Calculated properties

RPBE//rev-vdW-DF2 gives AlCl(ads) on IrAl(110) with Al/Ir termination (remark: the same calculation in rev-vdW-DF2 missed its lab check) an energy of adsorption (negative = exothermic) of -2.98 eV and an E_f [reference phases: Al(s), HCl(g), H₂(g)] of -2.64 eV.
r²SCAN+rVV10 predicts that HfI₄ on an a-SiO₂ surface with an OH density of 4.1 nm⁻² (coverage 0.69 per nm², intact) (remark: this method missed its lab check; one small patch, and a learned potential made the glass; the surface is metastable, as it has a lower form) has an adsorption energy, defined as E(adsorbate/surface) − E(surface) − E(free adsorbate) of -1.36 eV.
HSE06-D3//r²SCAN+rVV10 gives BCl₃ adsorbed on the clean m-ZrO₂(1̄11) surface (coverage 0.75 per nm², intact) (remark: not checked against measurements) an adsorption energy, defined as E(adsorbate/surface) − E(surface) − E(free adsorbate) of -3.08 eV.
rev-vdW-DF2 predicts that Hf(NMe2)4 adsorbed on bare β-Mo2N(001) (coverage 0.69 per nm², intact) (remark: the same calculation in r2SCAN+rVV10 missed its lab check; the surface is metastable, as it has a lower form) has an adsorption energy, defined as E(adsorbate/surface) − E(surface) − E(free adsorbate) of -3.57 eV.
RPA@PBEsol//r²SCAN+rVV10 gives InMe3 adsorbed on hydroxylated anatase TiO2(001), with 4.7 terminal OH per nm² (coverage 0.78 per nm², intact) (remark: not checked against measurements; the real surface's reconstruction is left out) an adsorption energy, defined as E(adsorbate/surface) − E(surface) − E(free adsorbate) of -0.81 eV.
RPBE-D3//r²SCAN+rVV10 gives AsH₃ on an unpassivated Ge(100) wafer surface, p(2×2) with buckled dimers (coverage 0.78 per nm², intact) (remark: the same calculation in r2SCAN+rVV10 missed its lab check; at best metastable, as a reacted form is lower in r2SCAN+rVV10) an adsorption energy, defined as E(adsorbate/surface) − E(surface) − E(free adsorbate) of -0.59 eV.
rev-vdW-DF2 gives adsorbed HCOOH on Co(0001) (remark: this method missed its lab check) an energy of adsorption (negative = exothermic) of -0.65 eV and a formation energy relative to H₂O(g), CH₄(g) and H₂(g) of 1.32 eV.
HSE06-D3//r²SCAN+rVV10 gives acetylacetone (enol) adsorbed on Si0.5Ge0.5(100)-(2×1), with one Cl on each dimer atom (coverage 0.82 per nm², intact) (remark: not checked against measurements; one random arrangement of the alloy) an adsorption energy, defined as E(adsorbate/surface) − E(surface) − E(free adsorbate) of -0.41 eV.
RPBE//rev-vdW-DF2 gives BH₂OC(CF₃)(CHC(CF₃)(O)) adsorbed on the Ru(0001) surface (remark: the same calculation in rev-vdW-DF2 missed its lab check) an energy of adsorption (negative = exothermic) of -0.84 eV and a formation energy relative to BH₃(g), H₂O(g), CH₄(g), HF(g) and H₂(g) of 9.20 eV.
RPBE-D3//r²SCAN+rVV10 gives Hf(OMe)4 adsorbed on amorphous Si3N4 with 4.3 NH2 and 4.3 NH per nm² (coverage 0.86 per nm², intact) (remark: not checked against measurements; one small patch, and a learned potential made the glass; counts from the monomer, though the vapour can be largely dimers; the surface is metastable, as it has a lower form) an adsorption energy, defined as E(adsorbate/surface) − E(surface) − E(free adsorbate) of -1.94 eV.
RPA@PBEsol//r²SCAN+rVV10 predicts that atomic H adsorbed on Mo(110), with half a layer of O in threefold hollows (2×1) (coverage 0.89 per nm²) (remark: not checked against measurements) has an adsorption energy, defined as E(adsorbate/surface) − E(surface) − E(free adsorbate) of -2.69 eV.
r²SCAN+rVV10 gives ZrCl₄ on an otherwise clean Ta(110) surface (coverage 0.81 per nm², intact) (remark: this method missed its lab check; partly dissociated, with a bond stretched by over 18%) an adsorption energy, defined as E(adsorbate/surface) − E(surface) − E(free adsorbate) of -4.00 eV.
rev-vdW-DF2//r²SCAN+rVV10 predicts that CoCp2 adsorbed on Si(100)-(2×1), with one Cl on each dimer atom (coverage 0.85 per nm², intact) (remark: not checked against measurements; the gap nearly closes, so it's sensitive to the cell and method) has an adsorption energy, defined as E(adsorbate/surface) − E(surface) − E(free adsorbate) of -0.95 eV.
ωB97M-V//r²SCAN+rVV10 gives PH₃ on the bare MgO(100) surface (coverage 0.71 per nm², intact) (remark: not checked against measurements) an adsorption energy, defined as E(adsorbate/surface) − E(surface) − E(free adsorbate) of -0.34 eV.
r²SCAN+rVV10 predicts that SiF₃ on an otherwise clean Cu(111) surface (coverage 1.14 per nm², intact) (remark: this method missed its lab check) has an adsorption energy, defined as E(adsorbate/surface) − E(surface) − E(free adsorbate) of -2.50 eV.
rev-vdW-DF2 predicts that atomic F adsorbed on Ir(211) precovered with 5.5 F per nm² (1.09 nm² cell) (remark: this method missed its lab check on clean surfaces) has an energy of adsorption (negative = exothermic) of -3.46 eV and a change in adsorbate binding energy from the clean surface (positive = weakened, negative = strengthened) of 0.79 eV.
HSE06-D3//r²SCAN+rVV10 predicts that NH3 adsorbed on a free monolayer of WS2 (coverage 0.72 per nm², intact) (remark: not checked against measurements) has an adsorption energy, defined as E(adsorbate/surface) − E(surface) − E(free adsorbate) of -0.19 eV.
r²SCAN+rVV10//rev-vdW-DF2 predicts that surface-bound SiCl₃N(CH₃)₂ on silicon-terminated CoSi₂(111) (remark: the same calculation in rev-vdW-DF2 missed its lab check) has an energy of adsorption (negative = exothermic) of -0.66 eV and a formation energy relative to CH₄(g), NH₃(g), SiH₄(g), HCl(g) and H₂(g) of -1.67 eV.
RPBE-D3//r²SCAN+rVV10 predicts that EtSH adsorbed on fluorinated bixbyite In2O3(111), with 3.4 bridging F per nm² (coverage 0.56 per nm², intact) (remark: not checked against measurements) has an adsorption energy, defined as E(adsorbate/surface) − E(surface) − E(free adsorbate) of -0.98 eV.
r²SCAN+rVV10//rev-vdW-DF2 gives Al(N(CH₃)₂)Cl₂ adspecies on the Al-terminated (100) surface of RuAl (remark: the same calculation in rev-vdW-DF2 missed its lab check) an energy of adsorption (negative = exothermic) of -3.06 eV and a formation energy relative to Al(s), CH₄(g), NH₃(g), HCl(g) and H₂(g) of -3.43 eV.
ωB97M-V//r²SCAN+rVV10 gives atomic O adsorbed on GaN(10-10), with one OH on each top Ga and one H on each top N (coverage 1.01 per nm²) (remark: not checked against measurements; a bond of the surface opens) an adsorption energy, defined as E(adsorbate/surface) − E(surface) − E(free adsorbate) of -2.08 eV and an adsorption energy relative to ½ O₂ of 0.60 eV.
RPBE-D3//r²SCAN+rVV10 gives SiH₂ on an a-Al₂O₃ surface with an OH density of 7.2 nm⁻² (coverage 0.90 per nm², intact) (remark: not checked against measurements; one small patch, and a learned potential made the glass; the surface is metastable, as it has a lower form; at best metastable, as a reacted form is lower in r2SCAN+rVV10; a bond of the surface opens) an adsorption energy, defined as E(adsorbate/surface) − E(surface) − E(free adsorbate) of -1.88 eV.
HSE06-D3//r²SCAN+rVV10 gives HfCp2Me2 adsorbed on hydroxylated monoclinic HfO2(-111), with 2.3 terminal OH and 2.3 bridging OH per nm² (coverage 0.76 per nm², intact) (remark: not checked against measurements) an adsorption energy, defined as E(adsorbate/surface) − E(surface) − E(free adsorbate) of -1.38 eV.
RPBE//rev-vdW-DF2 gives surface-bound CH₃CH(CH₃)OH on aluminum-terminated Al₃Ti(110) (remark: the same calculation in rev-vdW-DF2 missed its lab check) an energy of adsorption (negative = exothermic) of -0.23 eV and a formation energy relative to CH₄(g), H₂O(g) and H₂(g) of 2.36 eV.